Simulation summary

Q: What does HSE06 give for RbK2LaBr6 (R3, no. 146) (under biaxial strain of -0.5% in the (0001) plane)?
A: The computed Eg^dir is 5.803 eV.